Calculated properties

At the HSE level, V24Al7SbO72 (P-1) shows a calculated band gap Eg of 2.0 eV.
According to r2SCAN+U+rVV10, ZnMn3O7·3H2O (R-3) has a G-modulus of 47 GPa and a Young's modulus (Y) of 121 GPa.
At the r²SCAN level, Al4MgLa (P6/mmm) shows an RMS Fermi velocity vF,rms of 6.44 10⁵ m/s, a plasma frequency along the a axis of 5.10 eV, an unscreened plasma frequency along b of 5.10 eV and a plasma frequency ωp along c of 2.34 eV.
At the r²SCAN level, GaCoFe3(10-11) surface (R-3m) shows an E_surf of 2.4 J/m2.